crystal, symmetry, case, functional, remark, result
Mg5Zn, P-6m2, "(11-20) surface, 9.4 Å film", DFT (LDA), doubtful: it includes the strain energy of another functional's geometry, surface energy 0.9 J/m2
AlTi₄Sb, C2/m, -, DFT-r2SCAN, -, volume 17 Å³/atom